Simulation summary

We ran OFR2 on Zr2Zn3Al2Sn in F222, #22 (remark: doubtful: it includes the strain energy of another functional's geometry) and found that its heat of formation is -0.4 eV per atom.
We ran r²SCAN+SOC on Y5ZrN6 in C2/m, #12 (remark: doubtful: it includes the strain energy of another functional's geometry) and found that its heat of formation is -2.0 eV per atom.
We ran r²SCAN on BaCdO2 in Pnma, #62 and found that its heat of formation is -2.1 eV per atom.
We ran optB86b-vdW on SrPdSb in P-6m2, #187 (remark: doubtful: it includes the strain energy of another functional's geometry) and found that its heat of formation is -0.9 eV per atom.
We ran SevenNet-l3i5 (machine-learned potential) on Sc3RuAl3Sn2 in P-62m, #189 and found that its heat of formation is -0.6 eV per atom.
We ran r²SCAN+rVV10 on Sc4Ga2Ge3O15 in Cc, #9 (remark: doubtful: it includes the strain energy of another functional's geometry) and found that its heat of formation is -2.8 eV per atom.
When IrCo8 in I4/mmm, #139 is calculated with GGA-PBEsol, the heat of formation is 0.0 eV per atom.
We ran DFT-LDA on Y5PdIn4 in P4/mmm, #123 (remark: doubtful: it includes the strain energy of another functional's geometry) and found that its heat of formation is -0.6 eV per atom.
We ran r²SCAN+D3(BJ) on HfZr3Se8 in R-3m, #166 and found that its heat of formation is -1.6 eV per atom.
When CrCo8 in I4/mmm, #139 is calculated with r²SCAN (remark: doubtful: the cells may be in different spin or electronic states, so their differences needn't come from the stated change), the heat of formation is 0.1 eV per atom.
When Cs5AuBr4 in I4/mmm, #139 is calculated with HSE, the heat of formation is -1.6 eV per atom.
When SrRh5P2 in Immm, #71 is calculated with HSE, the heat of formation is -0.9 eV per atom.
When HfWPd2Si2 in Pmn21, #31 is calculated with HSE, the heat of formation is -0.7 eV per atom.
We ran optB88-vdW on an atomically thin sheet of SnPt2Se6 in P-31m, #162 (1 monolayer) and found that its heat of formation is -0.3 eV per atom.
When Pt3PdNi4 in P4mm, #99 is calculated with r²SCAN (remark: doubtful: it includes the strain energy of another functional's geometry), the heat of formation is -0.1 eV per atom.
When Cu2ZnGeTeSe3 in P1, #1 is calculated with PET-MAD-S 1.6 (machine-learned potential), the heat of formation is -0.4 eV per atom.
We ran GGA-PBEsol on HfTiC2 in Pmmn, #59 and found that its heat of formation is -0.9 eV per atom.
We ran PET-MAD-S 1.6+D3(BJ) (machine-learned potential) on Cd4Zn6Se3STe6 in Cm, #8 and found that its heat of formation is -0.6 eV per atom.
We ran GGA-PBEsol on W3MoGe2Si6 in C2/m, #12 and found that its heat of formation is -0.4 eV per atom.
When Zn5CdBe2S4Te4 in Cm, #8 is calculated with HSE, the heat of formation is -0.7 eV per atom.
When Lu5ScAl2N in I4mm, #107 is calculated with PET-OMAD-S (machine-learned potential), the heat of formation is -0.6 eV per atom.
When ZrPdSn in P63/mmc, #194 is calculated with r²SCAN, the heat of formation is -0.7 eV per atom.
We ran HSE06+D3(BJ) on an atomically thin sheet of PdSnSe3 in P21/m, #11 (1 monolayer) (remark: doubtful: it includes the strain energy of another functional's geometry) and found that its heat of formation is -0.3 eV per atom.
When Be6NiO8 in Fm-3m is calculated with r²SCAN, the heat of formation is -2.1 eV per atom.
When MnCuO2 in I4122 is calculated with r²SCAN, the heat of formation is -1.3 eV per atom.
When Hf3WC4 in C2/m, #12 is calculated with HSE (remark: doubtful: it includes the strain energy of another functional's geometry), the heat of formation is -0.8 eV per atom.
We ran GGA-PBEsol on Fe3Pt in P63/mmc, #194 and found that its heat of formation is 0.0 eV per atom.
When Sc3MnAl3Si2 in P-62m, #189 is calculated with GGA-PBEsol (remark: not the ground state), the heat of formation is -0.6 eV per atom.
We ran r²SCAN on CaYS2 in P63/mmc, #194 and found that its heat of formation is -2.3 eV per atom.
When HfRh6Al5 in Cmmm is calculated with r²SCAN+SOC (remark: doubtful: it includes the strain energy of another functional's geometry), the heat of formation is -1.1 eV per atom.
When Zn4SbPN6 in Cm, #8 is calculated with PET-OMAD-S (machine-learned potential), the heat of formation is -0.2 eV per atom.
We ran MS-PBEl on Cs2AsF5 in I4mm, #107 (remark: doubtful: it includes the strain energy of another functional's geometry) and found that its heat of formation is -2.4 eV per atom.